Computed values

formula & case & functional & remark & result \\
\hline
near-interfacial V_O in an amorphous SiO₂/InGaZnO₄ bilayer, both layers amorphous & site with 1 Ga, 1 In and 1 Zn neighbors in amorphous InGaZnO₄, 3.1 Å away from interface 2 & DFT-HSE06 & one site in one model & net magnetic moment (spin only) in charge state +2 0.00 Bohr magnetons; shortest Zn-In distance across the vacancy in charge state +2 3.40 Å \\
O vacancy near the interface of a HfO₂ and SiO₂ bilayer on Si(001), HfO₂ outermost & 2.2 Å into amorphous SiO₂ from interface 4, the lower (001) face of Si against SiO₂, site bonded to 2 Si & DFT-HSE06 & one site in one model & net magnetic moment (spin only) in charge state +1 1 Bohr magnetons; minimum silicon–silicon separation across the vacancy in the +1 charge state 3.13 Å; largest atomic Hirshfeld spin population, on Si, charge state +1 0.63 Bohr magnetons \\
threefold-coordinated Ga atom with one dangling bond and three N neighbours, near the interface between SiO₂ and the polar faces of GaN & 0.6 Å from the SiO₂/Ga-face GaN(0001) interface (interface 1), on the GaN side & DFT-HSE06 & one site in one model & net magnetic moment (spin only) in charge state 0 1 Bohr magnetons; shortest bond length of the Ga atom, to N, charge state 0 1.983 Å; IAO partial charge on Ga (charge state 0) 0.60 e; largest atomic Hirshfeld spin population, on Ga, charge state 0 0.50 Bohr magnetons \\
C dangling bond (backed by three Si) with added OH near the interface of SiO2 on the polar faces of 4H-SiC & 1.0 Å deep in 4H-SiC, interface 2, C-face (000-1) 4H-SiC/SiO₂ & DFT-HSE06 & one site in one model & net magnetic moment (spin only) in charge state 0 0.00 Bohr magnetons \\
an O vacancy near the interface of Al2O3 on Si(001) & 6.7 Å into the amorphous Al2O3 from interface 1, the upper (001) face of Si against Al2O3, at a site bonded to 3 Al & DFT-HSE06 & one site in one model & net magnetic moment (spin only) in charge state +1 1 Bohr magnetons; minimum aluminum–aluminum separation across the vacancy in the +1 charge state 2.79 Å; largest atomic Hirshfeld spin population, on Al, charge state +1 0.33 Bohr magnetons \\
V_O with added N near the a-Al₂O₃/a-InGa₃Zn₂O₈ interface & a-InGa₃Zn₂O₈ side of interface 2, d = 0.8 Å & DFT-HSE06 & one site in one model & net magnetic moment (spin only) in charge state +2 1 Bohr magnetons; shortest bond length of the N atom, to O, charge state +2 1.386 Å; IAO partial charge on N (charge state +2) -0.27 e; largest atomic Hirshfeld spin population, on N, charge state +2 0.68 Bohr magnetons \\
an adatom of Cl on free-standing monolayer GaS & - & DFT-HSE06 & such sites, shapes and spins missed their lab check & M_tot (spin only, q = +1) 0.0 Bohr magnetons; dNN(Cl–Ga), q = +1 2.14 Å; net Bader charge of Cl in the +1 charge state -0.57 e; M_tot (spin only, q = 0) 1 Bohr magnetons; dNN(Cl–Ga), q = 0 2.16 Å; z(Cl) − z(outer atomic plane), charge state q = 0 2.79 Å \\
near-interfacial V_O in an amorphous HfO₂/In₃GaZn₂O₈ bilayer, both layers amorphous & 2.9 Å deep in the a-In₃GaZn₂O₈ layer measured from interface 1, bonded to 2 Ga and 2 In & DFT-HSE06 & one site in one model & net magnetic moment (spin only) in charge state +2 0.00 Bohr magnetons; minimum gallium–gallium separation across the vacancy in the +2 charge state 2.99 Å \\
Ga vacancy near the interface of Al2O3 on GaN(0001) & d = 6.1 Å from interface 1 into GaN, (0001) Ga-face of GaN abutting Al₂O₃, NN: 4 N & DFT-HSE06 & one site in one model; a broken-symmetry spin state & net magnetic moment (spin only) in charge state +1 0.00 Bohr magnetons; minimum nitrogen–nitrogen separation across the vacancy in the +1 charge state 3.59 Å; largest atomic Hirshfeld spin population, on N, charge state +1 0.76 Bohr magnetons \\
missing germanium atom near the interface of pseudomorphic Si₀.₇₅Ge₀.₂₅ on Si(001) & in Si₀.₇₅Ge₀.₂₅, 2.1 Å from interface 1, bonded to 4 Si atoms & DFT-HSE06 & one site in one model & net magnetic moment (spin only) in charge state -2 0.00 Bohr magnetons; minimum silicon–silicon separation across the vacancy in the -2 charge state 2.58 Å \\
O vacancy near the interface between monoclinic ZrO₂(001) and amorphous SiO₂, ZrO₂ on top & 0.6 Å deep in the a-SiO₂ layer measured from interface 1, bonded to 1 Si and 1 Zr & DFT-HSE06 & one site in one model & net magnetic moment (spin only) in charge state +1 1 Bohr magnetons; shortest Si-Zr distance across the vacancy in charge state +1 4.39 Å; largest atomic Hirshfeld spin population, on Zr, charge state +1 0.45 Bohr magnetons \\
interstitial molybdenum within the layer of free-standing single-layer 2H-MoSe₂ & - & DFT-HSE06 & the same atoms are lower as another defect; such sites, shapes and spins missed their lab check & M_tot (spin only, q = +2) 0.0 Bohr magnetons; M_tot (spin only, q = +1) 1 Bohr magnetons; M_tot (spin only, q = 0) 0.0 Bohr magnetons \\
an O vacancy with 2 Y in place of 2 Hf beside it near the interface of amorphous HfO2 on amorphous InGaZnO4 & 0.0 Å into the amorphous HfO2 from interface 1 & DFT-HSE06 & one site in one model & net magnetic moment (spin only) in charge state 0 0.00 Bohr magnetons \\
regular Si atom (as a self-trapping site) near the interface of monoclinic HfO2(001) on amorphous SiO2 & 0.6 Å from interface 1 in a-SiO₂, coordinated by 4 O & DFT-HSE06 & one site in one model; the carrier is trapped on other atoms nearby & net magnetic moment (spin only) in charge state -1 1 Bohr magnetons; largest atomic Hirshfeld spin population, on Hf, charge state -1 0.44 Bohr magnetons \\
a Ga dangling bond (backed by three N) with added H near the interface of SiO2 on the polar faces of Al0.25Ga0.75N & 0.5 Å into the Al0.25Ga0.75N from interface 1, the metal face, (0001), of Al0.25Ga0.75N against SiO2 & DFT-HSE06 & one site in one model & net magnetic moment (spin only) in charge state 0 0.00 Bohr magnetons \\
an O vacancy near the interface of amorphous ZrO2 on amorphous Al2O3 & 5.6 Å into the amorphous ZrO2 from interface 2, at a site bonded to 3 Zr & DFT-HSE06 & one site in one model & net magnetic moment (spin only) in charge state 0 0.00 Bohr magnetons; minimum zirconium–zirconium separation across the vacancy in the 0 charge state 3.29 Å \\